{"formula": "Sc- and Cl-doped o-ZrO₂ (Pca2₁), Sc on 6.25% of cation sites and Cl on 3.12% of anion sites", "case": "stress-free, one quasi-random Zr30Sc2O62Cl2 cell", "xc": "HSE06 on r2SCAN+rVV10 geometries", "remark": "not checked against measurements", "calculated band gap Eg (counting any defect levels) [eV]": 5.38}
{"formula": "bare silver (111) substrate", "case": "band of the antisymmetric Si-C stretch of CH3 bonded to Si (mixed with the rock of CH3 bonded to Si; one mode per cell) at the reacting site after the step SiMe3(NMe2) → SiMe3* + NMe2*, 1.2 nm² cell", "xc": "rev-vdW-DF2", "remark": "not checked against measurements; the product may have lower forms", "out-of-plane IR intensity per cell [km/mol]": 0.0}
{"formula": "a shorted capacitor of polar (Pca21) Hf0.5Zr0.5O2 (111) between Ru(0001) electrodes", "case": "6 cation planes thick, ordered alloy, hcp Ru strained to fit the film, abrupt single-domain model, polarization counted from cubic fluorite, with Ta in place of the metal of the electrode's first plane at its top interface, polarized away from the top interface, at the interface that the polarization points away from", "xc": "r2SCAN+rVV10", "remark": "not checked against measurements; an electrode reconstructed", "O(film)–Ta(electrode) contacts per unit interface area [per nm²]": 11.0, "minimum O(film)–Ta(electrode) interatomic distance d_min [Å]": 1.97, "mean interfacial bond length between film O and electrode Ta [Å]": 2.09, "Zr(film)–Ta(electrode) contacts per unit interface area [per nm²]": 17.7, "minimum Zr(film)–Ta(electrode) interatomic distance d_min [Å]": 3.10, "mean interfacial bond length between film Zr and electrode Ta [Å]": 3.53}
{"formula": "clean (101̄0) facet of AlN", "case": "ordered monolayer of the sulfonic acid C6H6O3S (R-SO3H → RSO3* + H*, R = phenyl, H* on a surface anion), 4.32 molecules per nm², 2 per cell", "xc": "optB88-vdW on rev-vdW-DF2 geometries", "remark": "this kind of calculation missed its lab check; such changes were mostly too negative", "work function shift relative to the uncoated surface, from the vacuum potential step in the absence of band bending [eV]": -1.44}
{"formula": "CH₃OH* → CH₃O* + H* on Cp-precovered Mo(321) (2.4 Cp/nm²)", "case": "1.67 nm² cell", "xc": "optB88-vdW//rev-vdW-DF2", "remark": "the same calculation in rev-vdW-DF2 missed its lab check on clean surfaces' barriers; the layer has a lower arrangement that the search missed; the clean surface's cell may differ in width", "ETS(covered) − ETS(clean), both relative to the gas phase [eV]": 0.32}
{"formula": "polar orthorhombic (Pca21) ZrO2 with Zn on 6.25% of the cation sites and W on 6.25% of the cation sites", "case": "stress-free, one quasi-random Zr28Zn2W2O64 cell", "xc": "r2SCAN+rVV10", "mean qB(Zn) [e]": 1.41, "mean qB(Zr) [e]": 2.69, "mean qB(W) [e]": 3.14, "mean qB(O) [e]": -1.32}
{"formula": "GaAs", "case": "B–vacancy defect pair (B_{Ga}–V_{As}), net spin 0 μB at charge +1 and 1 μB at charge 0, in a metastable form at charge 0", "xc": "HISS", "remark": "this method missed its lab check", "charge-state transition level (+/0) referenced to the VBM [eV]": 1.15, "charge-state transition level (+/0) under the CBM [eV]": 0.57}
{"formula": "Zr–O bond cleavage in Zr(OH)F₂-OZr(OH)₃ (a cluster model of ZrO₂) by H₂O₂ in aqueous solution with the reagent's O–O bond left intact", "case": "3 further explicit waters, etchant at 1 mol/L, a path on which the metal first binds the new group", "xc": "r2SCAN-D4/SMD//B3LYP-D4", "remark": "this method missed its lab check; includes the metal's uptake of water; the metal may hold too few waters; forms with a further bridge, which can be much lower, were left out", "ΔG(TS4) vs. separated reactants (Zr–O cleavage, 25 °C) [kJ mol⁻¹]": -69.2, "ΔG of the product complex vs. separated reactants (25 °C) [kJ mol⁻¹]": -95.9}
{"formula": "low-cristobalite SiO₂(101) (single-silanol coverage: 4.9 nm⁻²)", "case": "band of the O-H stretch of weakly hydrogen-bonded OH bonded to Si (the lower in wavenumber of 2 such; 2 modes per cell) at the reacting site before the step O-H* + HfBr4 → O-HfBr3* + HBr, 1.6 nm² cell", "xc": "DFT (PBEsol)", "remark": "such values missed their lab check in r2SCAN+rVV10", "harmonic band position averaged over modes with intensities as weights [cm-1]": 3491}
{"formula": "Bi on W's site in amorphous W64B20N16", "case": "mean over sites", "xc": "RPBE on r2SCAN geometries", "remark": "not checked against measurements; a learned potential made the glass; some hops end in hardly any well; only 1 site gave a value; sites were chosen for an easy hop of the host's atom", "activation barrier for a jump into an adjacent vacant W site [eV]": 0.10, "relative activation energy for vacancy hopping vs W (barrier difference less binding) [eV]": -1.96}
{"formula": "GaN(0001) with θ(F) = 3/4 ML, 1 ML being one per top Ga", "case": "recoil ejection of F from the surface, kick along the outward normal to the F atom, which has 1 F-Ga bond to the surface and is outermost, 1.05 nm² cell at 0 K", "xc": "r2SCAN meta-GGA", "interatomic distance in the F–Ga bond to the surface before momentum transfer [Å]": 1.79, "net Bader charge of the kicked fluorine atom prior to recoil [e]": -0.74, "average QTAIM charge of the Ga atoms directly bonded to it before the impulse [e]": 1.73}
{"formula": "bare Pd(111) slab", "case": "Ga atom (in C2H5Ga; bonded to C, and to 3 Pd of the surface) of reacted GaEt3 (split into C2H5Ga (on Pd) and 2 × C2H5 (on Pd)), coverage 0.95 per nm²", "xc": "PBEsol ΔSCF on r2SCAN+rVV10 geometries", "remark": "not checked against measurements; other products may be lower", "ΔBE(Ga 2p3/2) + Φ(adsorbate-free surface), relative to Ga coordinated to 3 C in gaseous GaEt3 [eV]": -1.10}
{"formula": "bare iridium (111) substrate", "case": "band of the skeletal bend at CH bonded to two C and Ir (mixed with the skeletal bend at Ir bonded to two C and 9 Ir; bend of CH bonded to two C and Ir; the highest in wavenumber of 3 such; 2 modes per cell) at the reacting site before the step C5H5* + H* → CpH (earlier: CpH dissociates at a bond to H), 1.0 nm² cell", "xc": "r2SCAN+rVV10", "relative contribution of the named vibration to the band [%]": 59}
{"formula": "m-HfO₂", "case": "Si–W defect pair (Si_{Hf}–W_{Hf}), net spin 1 μB at charge +1 and 2 μB at charge 0, in a metastable form at charge 0", "xc": "HISS", "remark": "such barriers missed their lab check, and real ones can be far lower", "Marcus barrier height for electron trapping at the defect with charge +1 [eV]": 0.27}
{"formula": "tetragonal rutile SnO₂", "case": "substitutional Tc on the Sn site, charge 0, spin 3/2, about D2h symmetry, nucleus: Sn with 6 O at 2.06 to 2.07 Å, 3.19 Å from the atom with the most spin, mean of 2 alike", "xc": "PBEsol on HSE06 geometries", "remark": "the isotropic part lacks core polarization", "¹¹⁹Sn isotropic hyperfine parameter [MHz]": -259, "axial component b of the tin-119 hyperfine tensor (A∥ = A_iso + 2b) [MHz]": -4.35}
{"formula": "amorphous phase of In-Ga-Zn-O with 1:3:6 cation stoichiometry", "case": "Ga atom (with a share of the trapped electrons; neighbours O at 1.85, 1.95, 1.95 and 2.12 Å; nearest metal In at 2.74 Å; 1.94 Å from the defect) at an O vacancy with one H 2.4 Å away (charge -1; as H on metal; the missing O was bonded to 2 In, 1 Ga and 1 Zn; the metals nearest to the vacant site are In at 1.7 Å, Ga at 1.9 Å, Zn at 2.3 Å, In at 2.6 Å and Zn at 3.4 Å)", "xc": "HSE06 ΔSCF on r2SCAN geometries", "remark": "not checked against measurements; a learned potential made the glass; it may ionize in a larger cell; metals trap two of the electrons, and in HSE06 such forms are almost never as stable as charge +1; without the cell's charged background, about 0.2 eV higher per unit of positive charge", "Ga 2p core-level binding energy shift relative to the Ga average in the defect-free film [eV]": -0.84}
{"formula": "Ge(111), with one H on each top Ge atom", "case": "ordered monolayer of the alkene C6H12 (Ge-H* + R-CH=CH2 → Ge-CH2CH2R*, R = butyl), 4.81 molecules per nm², 2 per cell", "xc": "rev-vdW-DF2", "remark": "this kind of calculation missed its lab check; such changes were mostly too negative", "work function shift relative to the uncoated surface, from the vacuum potential step in the absence of band bending [eV]": -0.87}
{"formula": "Al(CH3CH(CH2)CH3)I adsorbed on Al/Cu-terminated θ-CuAl2(101)", "xc": "RPBE//rev-vdW-DF2", "remark": "the same calculation in rev-vdW-DF2 missed its lab check", "ΔEf [Al(s), CH₄(g), HI(g), H₂(g) reference] [eV]": 1.80}
{"formula": "acid hydrolysis of the Hf–N bond by aqueous H₃O⁺ in the Hf(OH)₃-NH₂ cluster model of an oxidized hafnium nitride surface", "case": "3 further explicit waters, etchant at 1 mol/L, hydrolysis", "xc": "r2SCAN-D4/SMD//B3LYP-D4", "remark": "this method missed its lab check; includes the metal's uptake of water; the metal may hold too few waters", "Gibbs free energy of the reactant complex relative to the separated reactants at 25 °C [kJ mol⁻¹]": -132.4, "transition-state Gibbs energy with respect to the separated reactants (Hf–N scission, 25 °C) [kJ mol⁻¹]": -88.8, "ΔG of the product complex vs. separated reactants (25 °C) [kJ mol⁻¹]": -149.1}
{"formula": "an intermediate of the gas-phase protolysis Ta(NH2)Br4 + NH3 → Ta(NH2)2Br3 + HBr", "case": "singlet, whose only reacting bonds are the old H-N and the new Ta-N", "xc": "ωB97X-D3(BJ)", "ΔS(298 K, 1 bar) relative to separated reactants [J/(mol K)]": -135.3, "net Hirshfeld charge on the first reactant moiety [e]": -0.20}
{"formula": "hydroxylated α-Al₂O₃(0001) slab carrying 15.3 bridging OH groups per square nanometre", "case": "reaction O-H* + Al(OMe)3 → O-Al(OMe)2* + MeOH (first ligand exchange), 1.37 nm² cell", "xc": "transition-state theory on RPBE//r2SCAN+rVV10", "remark": "r2SCAN+rVV10 missed its lab check on barriers; the products lie above the transition state", "log10(kf/s⁻¹) at 100 °C starting from the adsorbed pre-reaction complex": 10.3, "log10(kf/s⁻¹) at 200 °C starting from the adsorbed pre-reaction complex": 10.9, "log10(kf/s⁻¹) at 300 °C starting from the adsorbed pre-reaction complex": 11.2, "log10(kf/s⁻¹) at 400 °C starting from the adsorbed pre-reaction complex": 11.5}
{"formula": "cubic diamond (C)", "case": "Mg–C defect pair (Mg_{C}–Cᵢ), charge -1, spin 1/2, about Cs symmetry, nucleus: C with 4 C at 1.50 to 1.56 Å, 2.17 Å from the atom with the most spin, mean of 2 alike", "xc": "HSE06 hybrid DFT", "smallest-magnitude principal value of the ¹³C hyperfine tensor [MHz]": 39.7, "principal ¹³C hyperfine coupling constant of intermediate magnitude [MHz]": 40.4, "A(¹³C) principal value (largest in magnitude) [MHz]": 52.3, "core-polarization contribution to the ¹³C isotropic hyperfine coupling constant [MHz]": -2.79}
{"formula": "thermal ALD of Al3Ti on Al-terminated Al3Ti(110) from Ti(N(CH3)2)2Cl2, then AlH3(N(CH3)3)", "case": "doses: 10 Pa for 2 s then 100 Pa for 10 s, with 5 s purges", "xc": "a mean-field microkinetic model on r2SCAN+rVV10//rev-vdW-DF2 (worse than guessing on published processes)", "remark": "this model missed its lab check; growth from the precursor alone may be false; the model has no sink for the precursor's carbon, so any that stays limits growth; some by-products' volatility is assumed; saturation is unsure, as dense layers rebuild the surface; the cycles deposit an excess of the co-reactant's metal, with solid AlN favoured; the co-reactant alone keeps depositing its own metal", "net growth per cycle (GPC) of Ti at 100 °C [atoms/nm²]": 0.055}
{"formula": "unsupported 6-cation-layer (111) slab cleaved from ferroelectric o-HfO₂ (Pca21)", "case": "polar axis c, with 1 × (OH⁻ added on the positive face and H⁺ added on the negative face), doped with 1 Si for Hf per 45 Å² cell, dopants in the outermost cation layer at the polarization's positive face", "xc": "r2SCAN+rVV10", "remark": "not checked against measurements", "dissolution energy of SiO2 (α-cristobalite) with formation of monoclinic HfO₂ [eV per Si]": 0.816}
{"formula": "GaP", "sg": "F-43m", "case": "recoiling P atom, bonded to 4 Ga, 144-atom cell at 0 K, kicked about 3° off [110], 33° from pointing at a bonded neighbour, on a line that passes 0.2 Å from the P atom 3.9 Å ahead, one trajectory after a recoil of 15.7 eV", "xc": "r2SCAN molecular dynamics", "time to peak potential energy [fs]": 112.7, "recoil atom displacement at peak potential energy [Å]": 3.61, "minimum Ga–Ga pair separation r_min attained in the simulation box [Å]": 2.27, "closest approach between any gallium atom and any phosphorus atom in the cell [Å]": 1.72, "minimum P–P pair separation r_min attained in the simulation box [Å]": 1.94}
{"formula": "3C-SiC", "sg": "F-43m", "case": "Li on C's site, charge +1, 2 unpaired electrons, Li relaxed off the site, like an interstitial beside a vacancy", "xc": "r2SCAN meta-GGA", "Li off-centering distance d_off [Å]": 1.62}
{"formula": "one chlorine atom introduced into the amorphous Ir₄₅Ta₅₅ structure", "case": "mean over cells, without zero-point energy", "xc": "PBEsol on rescaled r2SCAN geometries", "remark": "not checked against measurements; an unconverged hop may be higher; for H in metallic glasses such barriers are mostly above the measured ones; a learned potential made the glass", "Ea,perm (per atom, vs. Cl₂ gas) [eV]": 3.06}
{"formula": "amorphous Si3N4 with 4.3 NH2 and 4.3 NH per nm²", "case": "etch step (*N)3SiF + HCl(g) → (*N)2SiClF + *NH (HCl breaking the Si-N back bond), at the Si that starts bonded to F at 1.61, N at 1.74, N at 1.74 and N at 1.75 Å, whose 1.74 Å bond breaks, 1.16 nm² cell", "xc": "HSE06-D3(BJ)//r2SCAN+rVV10 with a ωB97M-V cluster correction", "remark": "r2SCAN+rVV10 missed its lab check on barriers; a higher saddle may lie on the way; its edge-sharing tetrahedra may be unusually reactive; one patch of a glass that a learned potential made; one site of one small amorphous model; the saddle covers only a later part of the step; the surface is metastable, as it has a lower form", "saddle-point energy relative to the separated-reactant asymptote [eV]": 1.32}
{"formula": "vapor-phase protolysis AlH(CH₃)₂ + CH₃C(O)OH -> AlH(CH₃C(O)O)(CH₃) + CH₄", "xc": "transition-state theory with Eckart tunneling on PBE0-D3(BJ)//ωB97X-D3(BJ)", "remark": "the same calculation in ωB97M-V missed its lab check on rates; in ωB97M-V at 300 °C it's limited by collisions, so only an upper bound; overstated, as the saddle lies below the reactants", "base-10 logarithm of the limiting high-pressure rate constant k∞ in cm³ molecule⁻¹ s⁻¹ at 100 °C": -9.4, "base-10 logarithm of the limiting high-pressure rate constant k∞ in cm³ molecule⁻¹ s⁻¹ at 200 °C": -9.3, "base-10 logarithm of the limiting high-pressure rate constant k∞ in cm³ molecule⁻¹ s⁻¹ at 300 °C": -9.3, "base-10 logarithm of the limiting high-pressure rate constant k∞ in cm³ molecule⁻¹ s⁻¹ at 400 °C": -9.3}
{"formula": "the intermediate in the aqueous cleavage of the Si-Si bond of SiH2(SiH3)-SiH3 (a cluster model of silicon) by HF", "case": "2 further explicit waters, etchant at 1 mol/L, associative path; at this point: adduct", "xc": "B3LYP-D4/C-PCM", "internuclear distance of the scissile Si–Si bond to the leaving group [Å]": 2.512, "interatomic distance between Si and F in the new bond [Å]": 1.778, "entering group–reaction centre–leaving group bond angle [deg]": 175}
{"formula": "extra Cu atom at an interstitial site near the amorphous Al₂O₃/amorphous InGaZnO₄ interface", "case": "1.2 Å into the amorphous InGaZnO4 from interface 1, bonded to 4 O at charge +3, bonded to 3 O at charge +1", "xc": "HSE06 hybrid DFT", "remark": "one site in one model", "net spin moment of the cell at charge +3 [μ_B]": 0.00, "length of the shortest bond formed by the Cu atom, with O, charge state +3 [Å]": 1.800, "intrinsic atomic orbital (IAO) partial charge of Cu in charge state +3 [e]": 1.40}
{"formula": "anatase (TiO₂)", "case": "substitutional Y on the Ti site, net spin 1 μB at charge 0 and 0 μB at charge -1", "xc": "HSE06 hybrid DFT", "remark": "the same atoms are lower as another defect; the host also self-traps holes; such energies were too low in their lab check", "vertical optical transition energy for hole ionization at q = 0 [eV]": 2.54}